[transition-state theory on r2SCAN+rVV10] a-SiO2 slab with 4.1 surface OH per nm², reaction Ru(tmm)(CO)3 → Ru(tmm)(CO)2* + CO (Ru(tmm)(CO)3 = tricarbonyl(trimethylenemethane)ruthenium) at a full inhibitor layer of octylphosphonic acid (bound by OctPO3H2 + OH* → PC8H18O3* + H2O; 4.1 per nm²), at a gas pressure of 10 Pa, in a 1.45 nm² simulation cell (remark: not checked against measurements; from a constrained structure, not a true saddle; one patch of a glass that a learned potential made; the slab has a lower form; with estimated vibrations): log₁₀ of the Arrhenius prefactor for the surface reaction starting from the adsorbed state, in s⁻¹, at 250 °C = 11.9, lg(k/s⁻¹) for the reaction starting from the adsorbed state, 250 °C = -48.9
[transition-state theory on r2SCAN+rVV10] TiN(100) (clean surface), reaction AlHMe2 → C2H6Al* + H* (by C-H scission, on the surface's metal atoms; AlHMe2 = hydridodimethylaluminium) at a full inhibitor layer of aniline (bound by aniline → C6H6N* + ½ H2; 4.5 per nm²), less one molecule per cell,, at a gas pressure of 10 Pa, in a 1.78 nm² simulation cell (remark: not checked against measurements; with estimated vibrations): log₁₀ of the Arrhenius prefactor for the surface reaction starting from the adsorbed state, in s⁻¹, at 250 °C = 13.2, lg(k/s⁻¹) for the reaction starting from the adsorbed state, 250 °C = -9.4
[transition-state theory on r2SCAN+rVV10] clean Cu(111) surface, reaction [C9H16N2]* + Ru(tmm)(CO)3 → [C9H16N2]Ru(tmm)(CO)2* + CO (Ru(tmm)(CO)3 = tricarbonyl(trimethylenemethane)ruthenium) at a full inhibitor layer of 1,3-diisopropylimidazol-2-ylidene (bound by IiPr → IiPr*; 1.3 per nm²), at a gas pressure of 10 Pa, in a 1.48 nm² simulation cell (remark: not checked against measurements; from a constrained structure, not a true saddle; with estimated vibrations): log₁₀ of the Arrhenius prefactor for the surface reaction starting from the adsorbed state, in s⁻¹, at 250 °C = 12.6, lg(k/s⁻¹) for the reaction starting from the adsorbed state, 250 °C = -24.9
[transition-state theory on r2SCAN+rVV10] clean Ru(0001) surface, reaction [C4H9S]* + Ta(NtBu)(NMe2)3 → NMe2* + [C4H9S]Ta(NtBu)(NMe2)2 (Ta(NtBu)(NMe2)3 = (tert-butylimido)tris(dimethylamido)tantalum) at a full inhibitor layer of butanethiol (bound by BuSH → C4H9S* + ½ H2; 5.7 per nm²), less one molecule per cell,, at a gas pressure of 10 Pa, in a 1.57 nm² simulation cell (remark: not checked against measurements; from a constrained structure, not a true saddle; with estimated vibrations): log₁₀ of the Arrhenius prefactor for the surface reaction starting from the adsorbed state, in s⁻¹, at 250 °C = 9.3, lg(k/s⁻¹) for the reaction starting from the adsorbed state, 250 °C = -36.6
[transition-state theory on r2SCAN+rVV10] clean Mo(110) surface, reaction ZnEt2 → ZnEt* + Et* (ZnEt2 = diethylzinc) at a full inhibitor layer of butanethiol (bound by BuSH → C4H9S* + ½ H2; 5.9 per nm²), less one molecule per cell,, at a gas pressure of 10 Pa, in a 1.54 nm² simulation cell (remark: not checked against measurements; from a constrained structure, not a true saddle; the top may be a constrained point on the way into the layer; with estimated vibrations): log₁₀ of the Arrhenius prefactor for the surface reaction starting from the adsorbed state, in s⁻¹, at 250 °C = 12.7, lg(k/s⁻¹) for the reaction starting from the adsorbed state, 250 °C = 11.0